formula  symmetry  system  functional  remark  result
HfN (hafnium(III) nitride)  Fm-3m, #225  F randomly substituted for N, 12.0 defects per 100 lattice sites, i.e. 24% of the N sublattice  DFT (PBEsol)  the lattice partly rebuilt itself on relaxing; a cell changed shape, which a film might not allow  atomic RMSD from ideal lattice sites 0.56 angstrom; largest principal lattice strain in any cell vs. the perfect crystal at the same volume (±2 points) 3.7 %
Mo (molybdenum)  Im-3m, #229  Nb randomly substituted for Mo, c = 12.0/100 per lattice site  DFT (PBEsol)  -  atomic RMSD from ideal lattice sites 0.03 angstrom; largest principal lattice strain in any cell vs. the perfect crystal at the same volume (±2 points) 0.1 %
Ta (elemental tantalum)  Im-3m, #229  Ru randomly substituted for Ta, c = 6.0/100 per lattice site  DFT (PBEsol)  -  atomic RMSD from ideal lattice sites 0.05 angstrom; largest principal lattice strain in any cell vs. the perfect crystal at the same volume (±2 points) 0.3 %
Ir  Fm-3m  randomly placed S atoms on Ir sites, 5.8 per 100 lattice sites  DFT (PBEsol)  not fully relaxed  atomic RMSD from ideal lattice sites 0.14 angstrom; largest principal lattice strain in any cell vs. the perfect crystal at the same volume (±2 points) 0.1 %
RhAl (rhodium aluminide)  Pm-3m, #221  W randomly substituted for Rh, 6.1 defects per 100 lattice sites, i.e. 12% of the Rh sublattice  DFT (PBEsol)  -  atomic RMSD from ideal lattice sites 0.08 angstrom; largest principal lattice strain in any cell vs. the perfect crystal at the same volume (±2 points) 0.6 %
VSi2 (vanadium disilicide)  P6222, #180  vacancies created by randomly removing Si atoms, 5% of Si sites or 3.2 defects per 100 total sites, initial magnetic moments parallel  DFT (PBEsol)  -  atomic RMSD from ideal lattice sites 0.06 angstrom; largest principal lattice strain in any cell vs. the perfect crystal at the same volume (±2 points) 0.3 %
W (wolfram)  Im-3m, #229  Br randomly substituted for W, c = 3.0/100 per lattice site  DFT (PBEsol)  -  atomic RMSD from ideal lattice sites 0.04 angstrom; largest principal lattice strain in any cell vs. the perfect crystal at the same volume (±2 points) 0.1 %
IrAl  Pm-3m, #221  F randomly substituted for Ir, 6.1 defects per 100 lattice sites, i.e. 12% of the Ir sublattice  DFT (PBEsol)  many defects may have changed form on relaxing; not fully relaxed  atomic RMSD from ideal lattice sites 0.27 angstrom; largest principal lattice strain in any cell vs. the perfect crystal at the same volume (±2 points) 0.7 %
Al2Sc  Fd-3m  antisite disorder, long-range order parameter 0.01, where 1 is ordered and 0 random  DFT (PBEsol)  the lattice partly rebuilt itself on relaxing; a cell changed shape, which a film might not allow  atomic RMSD from ideal lattice sites 1.15 angstrom; largest principal lattice strain in any cell vs. the perfect crystal at the same volume (±2 points) 7.0 %
CuAl2 (copper dialuminide)  I4/mcm, #140  Pd randomly substituted for Cu, 2.9 defects per 100 lattice sites, i.e. 9% of the Cu sublattice  DFT (PBEsol)  -  atomic RMSD from ideal lattice sites 0.03 angstrom; largest principal lattice strain in any cell vs. the perfect crystal at the same volume (±2 points) 0.7 %
NiSi2  Fm-3m  randomly placed Cl atoms on Si sites, 5.8 per 100 lattice sites, or 9% of the Si sites  DFT (PBEsol)  many defects may have changed form on relaxing  atomic RMSD from ideal lattice sites 0.31 angstrom; largest principal lattice strain in any cell vs. the perfect crystal at the same volume (±2 points) 0.9 %
Cu  Fm-3m  randomly placed Mg atoms on Cu sites, 12.0 per 100 lattice sites  DFT (PBEsol)  -  atomic RMSD from ideal lattice sites 0.10 angstrom; largest principal lattice strain in any cell vs. the perfect crystal at the same volume (±2 points) 0.4 %
Ni5Al3  Cmmm  randomly placed Ni atoms on Al sites, 6.2 per 100 lattice sites, or 17% of the Al sites, begun with parallel moments  DFT (PBEsol)  -  atomic RMSD from ideal lattice sites 0.07 angstrom; largest principal lattice strain in any cell vs. the perfect crystal at the same volume (±2 points) 2.6 %
Ni3Al  Pm-3m  antisite disorder, long-range order parameter 0.74, where 1 is ordered and 0 random, begun with parallel moments  DFT (PBEsol)  -  atomic RMSD from ideal lattice sites 0.08 angstrom; largest principal lattice strain in any cell vs. the perfect crystal at the same volume (±2 points) 1.1 %
Ru  P63/mmc  randomly placed Co atoms on Ru sites, 12.0 per 100 lattice sites, begun with parallel moments  DFT (PBEsol)  -  atomic RMSD from ideal lattice sites 0.03 angstrom; largest principal lattice strain in any cell vs. the perfect crystal at the same volume (±2 points) 0.1 %
Nb3Al  Pm-3n  randomly placed Al atoms on Nb sites, 6.2 per 100 lattice sites, or 8% of the Nb sites  DFT (PBEsol)  -  atomic RMSD from ideal lattice sites 0.05 angstrom; largest principal lattice strain in any cell vs. the perfect crystal at the same volume (±2 points) 0.5 %
CoAl (cobalt monoaluminide)  Pm-3m, #221  O atoms dispersed at random in the lattice interstices, c = 6.1/100 per lattice site, FM starting guess  DFT (PBEsol)  the interstitials may not be on their most stable site; not fully relaxed  atomic RMSD from ideal lattice sites 0.16 angstrom; largest principal lattice strain in any cell vs. the perfect crystal at the same volume (±2 points) 1.5 %; average number of aluminum atoms coordinating an interstitial 3.2; average number of cobalt atoms coordinating an interstitial 2.1